Simulation summary

At the HSE06 hybrid DFT level, Se substituted for the threefold N of a dangling bond backed by two Ga and one Al, near the interface of Si3N4 with the polar faces of Al0.25Ga0.75N (depth 1.1 Å in the Al0.25Ga0.75N, N-polar (000-1) face against Si3N4, interface 2) (remark: one site in one model) shows a total spin moment in charge state 0 of 0.00 Bohr magnetons, a minimum bond length at the Se atom (Se–Ga bond), charge state 0 of 2.339 Å and an IAO partial charge on Se (charge state 0) of -0.12 e. According to r2SCAN meta-GGA, F-43m BP with [Te_P] = 2.7×10²¹ cm⁻³ (6.25% of P sites) (neutral dopants arranged periodically, fixed undoped r2SCAN cell, without spin-orbit interaction) (remark: the same calculation in HSE06 missed its lab check) has a theoretical change in the gap between the host-like VBM and CBM on doping of -0.085 eV.